r2SCAN meta-GGA run on amorphous InZnO_x (In/Zn = 1/2), Zn atom (bonded to 4 O; 2.49 Å from the defect) at an O vacancy holding two H (charge +2; as one H on metal and a hydroxyl; the missing O was bonded to 1 In and 3 Zn; nearest metals Zn at 1.7 Å, In at 1.9 Å, Zn at 2.2 Å, Zn at 2.7 Å and In at 3.3 Å) (remark: not checked against measurements; a learned potential made the glass; without the cell's charged background, about 0.2 eV higher per unit of positive charge; with the core hole its sign may differ) finished: initial-state chemical shift of the Zn 1s binding energy from its mean in the defect-free film = 0.06 eV, initial-state Zn 1s core-level shift (CLS) from the same atom's binding energy in the pristine structure = 0.41 eV
rev-vdW-DF2//r²SCAN+rVV10 run on α-AlF₃(011̄2), five-coordinated site, reaction Al(OH)2* + F* → Al vacancy + AlF(OH)2(g) at a top Al atom (originally bonded to 5 F), periodic surface cell, 1.92 nm² in area (remark: not checked against measurements) finished: desorption energy of the volatile etch product = 5.43 eV